Computed values

When VIr5 (Cmmm) is calculated with r2SCAN meta-GGA, the free-carrier plasma energy without interband screening is 5.89 eV, the lowest bare plasma energy over all polarisations is 4.58 eV, the plasmonic figure of merit −ε′/ε″ at 633 nm is 0.29, the solar absorptance at zero transmittance is 26 %, the fraction of daylight transmitted by a 10-nm-thick film is 8 % and the average interband ε₂ between 800 and 2500 nm is 91.